Calculated properties

Within harmonic transition-state theory on rev-vdW-DF2, the elementary step TaI5(ads) + H(ads) → TaI4(ads) + HI(ads) on the Si-terminated (10-12) surface of TaSi2 (remark: this method missed its lab check on barriers; the barrier may be far too high, as the path may not begin at the reactant's lowest pose; only an estimate, as no saddle converged) is found to have a log10 of the forward reaction rate per site in s⁻¹ at unit coverages and 200 °C of -11.0, a log10 of the forward reaction rate per site in s⁻¹ at unit coverages and 300 °C of -6.7, a log10 of the forward reaction rate per site in s⁻¹ at unit coverages and 400 °C of -3.6 and a common logarithm of the rate constant of the back reaction in s⁻¹ per site, at 300 °C and unit coverages of -5.1.
Within harmonic transition-state theory on RPBE//rev-vdW-DF2, the decomposition of adsorbed Rh(acac)(CO) to adsorbed Rh(CO) and adsorbed acetylacetonate on the (211) surface of rhodium (acac: acetylacetonate) is found to have a 200 °C forward rate constant, log10(k/s⁻¹) of 7.1, a 300 °C forward rate constant, log10(k/s⁻¹) of 7.9, a 400 °C forward rate constant, log10(k/s⁻¹) of 8.5 and a common logarithm of the rate constant of the back reaction in s⁻¹ per site, at 300 °C and unit coverages of 6.9.
Mo(C₆H₆)(CO)₃* → Mo(CO)₃* + C₆H₆* on Mo(110) was studied in harmonic transition-state theory on optB88-vdW//rev-vdW-DF2 (remark: the same calculation in rev-vdW-DF2 missed its lab check on barriers; it probably has a faster way to split; only an estimate, as no saddle converged), where its 200 °C forward rate constant, log10(k/s⁻¹) equals 3.6, its 300 °C forward rate constant, log10(k/s⁻¹) equals 5.4, its 400 °C forward rate constant, log10(k/s⁻¹) equals 6.7, its common logarithm of the rate constant of the back reaction in s⁻¹ per site, at 300 °C and unit coverages equals -1.7 and its log10 of the reactive sticking coefficient at 300 °C equals 0.0.
the reaction CH3CH2CH2* → CH3CHCH2* + H* on Si-terminated IrSi(011) (axes b < a < c) was studied in harmonic transition-state theory on r²SCAN+rVV10//rev-vdW-DF2 (remark: the same calculation in rev-vdW-DF2 missed its lab check on barriers), where its 200 °C forward rate constant, log10(k/s⁻¹) equals 3.1, its 300 °C forward rate constant, log10(k/s⁻¹) equals 4.8, its 400 °C forward rate constant, log10(k/s⁻¹) equals 6.0 and its common logarithm of the rate constant of the back reaction in s⁻¹ per site, at 300 °C and unit coverages equals 6.6.